Simulation summary

We ran r2SCAN+rVV10 on dimethylbis(methylcyclopentadienyl)hafnium adsorbed on bare Ru(0001) (1.57 nm² cell) (remark: the adsorbed molecule has a nearly broken bond) and found that its molecular adsorption energy (negative if bound) is -3.03 eV.
We ran transition-state theory on HSE06-D3(BJ)//r2SCAN+rVV10 on the reaction N-H* + HfCl4 → N-HfCl3* + HCl at a full inhibitor layer of phenol (bound by phenol → C6H5O* + H*; 1.7 per nm²) on a-Si3N4 with 4.3 NH2/nm² and 4.3 NH/nm² (1.16 nm² cell, gas at 10 Pa) (remark: not checked against measurements; its edge-sharing tetrahedra may be unusually reactive; one patch of a glass that a learned potential made; the slab has a lower form; with estimated vibrations) and found that its log10 of the net rate per site in s⁻¹, ignoring competing reactions (150 °C) is 4.1, its log10 of the net rate per site in s⁻¹, ignoring competing reactions (250 °C) is 4.1 and its log10 of the net rate per site in s⁻¹, ignoring competing reactions (350 °C) is 4.1.
When the reaction ZrCl4 → ZrCl3* + Cl* at a full inhibitor layer of aniline (bound by aniline → C6H6N* + ½ H2; 4.5 per nm²) on pristine TiN(100) (1.78 nm² cell) is calculated with rev-vdW-DF2//r2SCAN+rVV10 (remark: not checked against measurements; other bonds change too; the inhibitors move aside, over an unknown barrier; the top may be a constrained point on the way into the layer), the transition-state energy (relative to the separated reactants) is 1.39 eV and the shift of the transition-state energy by the inhibitor (inhibited less uninhibited surface, each at its best site) is 3.36 eV.
When the reaction O-[C3H9Si]* + LaCp3 → O-La(C5H5)2* + [C3H9Si]C5H5 (LaCp3 = tris(cyclopentadienyl)lanthanum) at a full inhibitor layer of (dimethylamino)trimethylsilane (bound by SiMe3(NMe2) + H* → SiC3H9* + C2H7N; 2.5 per nm²), less one molecule per cell, on amorphous HfO2 with 6.7 OH per nm² (1.19 nm² cell, gas at 10 Pa) is calculated with transition-state theory on optB88-vdW//r2SCAN+rVV10 (remark: not checked against measurements; a spectator ligand has slipped on or left its metal; one patch of a glass that a learned potential made; with estimated vibrations), the log10 of the net rate per site in s⁻¹, ignoring competing reactions (150 °C) is -16.5, the log10 of the net rate per site in s⁻¹, ignoring competing reactions (250 °C) is -11.8 and the log10 of the net rate per site in s⁻¹, ignoring competing reactions (350 °C) is -10.2.